Computed values

rev-vdW-DF2//r²SCAN+rVV10 run on H-passivated Si(110) (one H per top Si atom) in which 4.8 H/nm² have been swapped for Br, reaction H(surface) + 1/2 Br2(g) → Br(surface) + 1/2 H2(g), simulation cell with a 1.25 nm² cross-section parallel to the surface (remark: r2SCAN+rVV10 missed its lab check on metals) finished: mean reaction energy (from zero up to this coverage) = -1.27 eV
harmonic transition-state theory on r²SCAN+rVV10//rev-vdW-DF2 run on the reaction CCHC(C)O* → CHC* + CCO* on Ru(10-11) (remark: the same calculation in rev-vdW-DF2 missed its lab check on barriers) finished: log10 of the forward rate constant in s⁻¹ (200 °C) = 5.6, log10 of the forward rate constant in s⁻¹ (300 °C) = 7.0, log10 of the forward rate constant in s⁻¹ (400 °C) = 8.0, log10 of the backward rate constant in s⁻¹ (300 °C, per site at unit coverages) = 1.8
LAK on r²SCAN geometries run on amorphous InGaZnO4, O atom (bonded to 3 In and 1 Zn; 2.77 Å from the defect) at interstitial H (charge +1; as a hydroxyl; nearest metals In at 2.6 Å, In at 2.6 Å, In at 2.8 Å, Ga at 3.3 Å and In at 3.3 Å) (remark: such values missed their lab check; a learned potential made the glass) finished: quadrupole coupling C_Q of ¹⁷O = 2.31 MHz
LAK with a full core hole on r²SCAN geometries run on amorphous In-Ga-Zn-O (In:Ga:Zn = 2:2:1), O atom (neighbours Ga at 1.84 Å (which has 4 O), Zn at 1.94 Å (4 O), Ga at 1.97 Å (5 O)), melt-quench model no. 2, without defects, 1 eV smearing, energy calibration from the experimental ZnO peak position (remark: such values missed their lab check; a learned potential made the glass) finished: onset of the O K-edge absorption (where the cross-section reaches 0.25 Mb) = 532.07 eV, centroid of the O K-edge absorption (over 528 to 548 eV) = 538.34 eV, peak energy of the O K-edge absorption (1st of 3 peaks) = 534.2 eV, peak energy of the O K-edge absorption (2nd of 3 peaks) = 536.7 eV, peak energy of the O K-edge absorption (3rd of 3 peaks) = 539.3 eV
rev-vdW-DF2 run on α-cristobalite SiO2(101) with 4.9 single silanols per nm², band of the Si-O stretch of OH bonded to Si (the lower in wavenumber of 2 such; one mode per cell) at the reacting site after the step O-SiH3* + H2O → O-SiH2(OH)* + H2 (earlier: SiH3(NiPr2) binds at O-H and loses NiPr2 as HNiPr2), 1.6 nm² cell (remark: the product may have lower forms) finished: mean length of the stretching bonds = 1.662 Å
RPBE//r²SCAN+rVV10 run on chlorinated monoclinic HfO2(-111), with 9.2 Cl per nm², reaction Hf* + N2H4(g) → Hf(N2H4)* at a top Hf atom (originally bonded to 4 O and 3 Cl), 1.31 nm² cell (remark: not checked against measurements; includes the strain of a crowded layer; may include a rearrangement of the surface) finished: reaction energy of the ligand's uptake = -3.37 eV
PBE0-D3(BJ) on r²SCAN+rVV10 geometries run on Si4O5N2 glass, reaction Si-N + H2O → Si-OH + H-N of one molecule with one Si-N bond, cleavage of one typical 1.76 Å bond between the attacked Si (bonded to 3 O, 1 N) and N (bonded to 3 Si, at 111° and 119° to the cleaved bond) (remark: the same calculation in r2SCAN+rVV10 missed its lab check on reaction energies; a learned potential made the glass) finished: reaction energy (from the free gas and the empty glass, negative if favourable) = 0.46 eV
PBE0-D3(BJ)//ωB97X-D3(BJ) run on the gas-phase ion-pair formation e⁻ + ZnMeF → ZnMe⁺ + F⁻ + e⁻ (remark: not checked against measurements) finished: thermochemical threshold energy at 0 K = 9.44 eV
rev-vdW-DF2 run on substitutional Mo at the Ni site 3.8 Å below the Si-terminated NiSi2(111) surface finished: height of Mo above the clean surface's top atoms = -3.77 Å, displacement of Mo from the lattice site = 0.04 Å, distance from Mo to the nearest Si = 2.44 Å, Bader charge of Mo = -0.30 e, largest displacement of a host atom = 0.22 Å
a collision-limit estimate on r²SCAN-D4//PBE0-D3(BJ) run on gas-phase reaction YMeCl2 → YCl2 + Me (remark: not checked against measurements) finished: log10 of an upper bound on the high-pressure rate constant in s⁻¹ (200 °C) = -11.9, log10 of an upper bound on the high-pressure rate constant in s⁻¹ (300 °C) = -6.8, log10 of an upper bound on the high-pressure rate constant in s⁻¹ (400 °C) = -3.3
harmonic transition-state theory on r²SCAN+rVV10//rev-vdW-DF2 run on reaction Ti(N(CH3)2)* → Ti(CH3NCH2)* + H* on Al-terminated γ-TiAl(110) (remark: the same calculation in rev-vdW-DF2 missed its lab check on barriers; the energy of spin polarization is rev-vdW-DF2's; the barrier may be too low, as DFT didn't follow the whole path; the slab's lower magnetic state isn't used) finished: log10 of the forward rate constant in s⁻¹ (200 °C) = 7.9, log10 of the forward rate constant in s⁻¹ (300 °C) = 8.8, log10 of the forward rate constant in s⁻¹ (400 °C) = 9.4
rev-vdW-DF2 run on subsurface N interstitial at the Si-terminated C54 TiSi2(111) surface, axes a < b < c, 1.5 N atoms/nm², most stable site 2.15 to 4.3 Å deep (remark: the clean surface is partly reconstructed) finished: height of N above the clean surface's top atoms = -3.27 Å, distance from N to the nearest Si = 1.84 Å, distance from N to the nearest Ti = 1.98 Å, Bader charge of N = -2.12 e
transition-state theory on optB88-vdW//r²SCAN+rVV10 run on bare a-Al2O3, aniline adsorbed, cell footprint 1.11 nm² (remark: not checked against measurements; one patch of a glass that a learned potential made) finished: Arrhenius activation energy of molecular desorption (250 °C) = 1.68 eV, log10 of the rate constant of molecular desorption in s⁻¹ (150 °C) = -2.1, log10 of the rate constant of molecular desorption in s⁻¹ (250 °C) = 1.8, log10 of the rate constant of molecular desorption in s⁻¹ (350 °C) = 4.4, log10 of the rate constant of molecular desorption in s⁻¹ (450 °C) = 6.2
HSE06 (relaxed in HSE06) + transition-state theory with r²SCAN prefactors run on O-vacancy defect in an a-Ga-Zn-O film composition of Ga:Zn = 2:1 (atomic), N = 168 atoms, sample 7 (remark: a learned potential made the glass; not checked against measurements; corrected for the glass's own relaxation) finished: activation energy of the defect's diffusivity (charge +2, 100 to 400 °C) = 1.74 eV, log10 of the diffusivity's Arrhenius prefactor in cm²/s (charge +2, 100 to 400 °C) = -1.4
r²SCAN + transition-state theory with a kT/h prefactor run on intact Zn–O bond near the amorphous SiO2/amorphous InGaZnO4 interface, 0.6 Å into the amorphous SiO2 from interface 1, total charge 0, reaction: Zn-O + H2O → Zn-OH + H-O (remark: one path at one site in one model; the bonds that change differ from those named; not checked against measurements) finished: log10 of the zero-point-corrected forward rate per second (at 125 °C) = -11.4, log10 of the zero-point-corrected forward rate per second (at 400 °C) = -1.3, log10 of the zero-point-corrected reverse rate per second (at 125 °C) = 10.2, log10 of the zero-point-corrected reverse rate per second (at 400 °C) = 11.5
r²SCAN+rVV10 run on one Ne atom on free-standing graphene with a divacancy, at the penetration transition state finished: distance from the sheet's mid-plane = 0.00 Å, lateral distance from the defect's centre = 0.00 Å, Bader charge of Ne = -0.06 e, shortest distance from the guest Ne to the sheet's C = 1.99 Å, widening of the opening (mean in-plane move of the nearest atoms away from the guest) = 0.16 Å, largest displacement of an atom of the sheet = 0.40 Å